Computed values

formula  space group  system  functional  remark  volume per atom [Å^3/atom]
Pd1 Si2 Zr2  Immm  -  DFT-PBEsol  -  16.6
Pb3Zn3S2Te4  P4mm  -  DFT (r2SCAN)  -  28.5
Ba3 Ni1 O4  R-3c  biaxial ε∥ = +0.5%, (0001) plane  DFT-PBEsol  -  17.9
NiCu4Al2  R-3m  +1.6% uniaxial strain along [11-20]  EAM (force field)  -  13.2
Ni1 Rh2 Ru7  P3m1  -  HISS  -  12.9
Ge2 Ru1 Zr2  P4/mbm  -  DFT-PBEsol  -  17.1
Cu6 Nb1 P1 S8  P-4m2  -  SevenNet-l3i5 (machine-learned potential)  -  21.9
Bi1 Cr2 Ir1 O8  Cmmm  -  DFT-PBEsol  -  10.9
Ru2As3P  Pm  -1.2% biaxial strain in the (001) plane  PET-OMAD-S (machine-learned potential)  -  15.7
Mg1 O4 Si1 Zn1  Cm  -  DFT-PBEsol  -  10.3
ordered Cd0.5Hg0.5S  R3m  biaxial ε∥ = -0.75%, (10-10) plane  DFT-PBEsol  -  24.9
C1 Si3 Sn4  Amm2  -  MACE-MPA-0 (machine-learned potential)  -  24.6
Bi2 Fe1 Nb6  P-62m  -  DFT (r2SCAN)  -  18.9
O8 Pb1 Zn7  P3m1  biaxial ε∥ = +4.5%, (0001) plane  DFT-PBEsol  -  13.3
Ge4 Pd3 Sr2 Zn1  P-4m2  -  optB88-vdW  -  20.4
ZrTiSnS6  R-3  R-3 order with 100% unlike pairs  PET-OMAD-S+D3(BJ) (machine-learned potential)  doubtful: it relaxed to a cell whose proportions differ from the given one's by over 8%  19.6